Computed values

* ScHfZr6 (space group Amm2, orthorhombic): r²SCAN mean density of states in a window of roughly ±0.4 eV centred on EF 0.872 states/eV per atom
* LaRhSiN (space group P4/nmm, tetragonal): SOGGA mean density of states in a window of roughly ±0.4 eV centred on EF 0.361 states/eV per atom
* KHg4Bi2As (space group P4/mmm, tetragonal): GGA-PBEsol (remark: doubtful) mean density of states in a window of roughly ±0.4 eV centred on EF 0.408 states/eV per atom
* Hf₃Zr₃AlBi₂ (space group P6̄2m), neutral antisite Al on the Bi sublattice, supercell size: 27 atoms: LAK mean density of states in a window of roughly ±0.4 eV centred on EF 0.505 states/eV per atom
* VTa3NbC5 (space group R3m, rhombohedral), neutral vanadium-on-niobium antisite, 40 atoms/cell: r2SCAN+D3(BJ)-ATM+SOC mean density of states in a window of roughly ±0.4 eV centred on EF 0.376 states/eV per atom
* Si4CSn3 (space group Pmm2): LDA mean density of states in a window of roughly ±0.4 eV centred on EF 0.183 states/eV per atom
* SbVO4 (space group I41md, tetragonal), neutral vanadium-on-antimony antisite, 24 atoms/cell: GGA-PBEsol mean density of states in a window of roughly ±0.4 eV centred on EF 0.399 states/eV per atom, near-EF spin polarization 88.31 %, total spin moment per cell 7.94 Bohr magnetons, largest on-site spin moment 1.386 Bohr magnetons
* Sc2Fe3Cu (space group P63/mmc, hexagonal): GGA-PBEsol mean density of states in a window of roughly ±0.4 eV centred on EF 1.011 states/eV per atom, near-EF spin polarization -15.94 %, G_Hill 57.52 GPa, Young's modulus E in the Hill approximation 150.7 GPa, elastic modulus C11 211.2 GPa, elastic modulus C12 99.26 GPa
* Ti5Ru8Al3 (space group P2/m, monoclinic), neutral titanium monovacancy (VTi) (next to 8 Ru), 32 atoms/cell: GGA-PBEsol mean density of states in a window of roughly ±0.4 eV centred on EF 0.678 states/eV per atom
* La2Pt4Al3Si (space group C222, orthorhombic), gallium on the platinum site (GaPt) (site 3 of 3), 1/12 substitution: GGA-PBEsol mean density of states in a window of roughly ±0.4 eV centred on EF 0.570 states/eV per atom
* LaAg8Zn4 (space group C2/m, monoclinic), neutral interstitial carbon atom (C_i), 26 atoms/cell: r2SCAN+D3(BJ)+SOC mean density of states in a window of roughly ±0.4 eV centred on EF 0.342 states/eV per atom
* PdAu2Al6 (space group C2/m, monoclinic), neutral gold monovacancy (VAu), 45 atoms/cell: HSE06 mean density of states in a window of roughly ±0.4 eV centred on EF 0.280 states/eV per atom
* Sr2IrAuC (space group P4/mmm, tetragonal), calcium on the strontium site (CaSr), 1/12 substitution: HSE12s mean density of states in a window of roughly ±0.4 eV centred on EF 0.299 states/eV per atom
* L12 MnPt3 (space group Pm-3m), Ta substituting for Mn, 1 in 8: r²SCAN (remark: doubtful) mean density of states in a window of roughly ±0.4 eV centred on EF 0.667 states/eV per atom
* Ba2Zn3In4Sn (space group P-4m2, tetragonal): HSE06 mean density of states in a window of roughly ±0.4 eV centred on EF 0.320 states/eV per atom
* Ti2ZnN MAX phase, bismuth on the zinc site (BiZn), 1/8 substitution: HSE06 mean density of states in a window of roughly ±0.4 eV centred on EF 0.323 states/eV per atom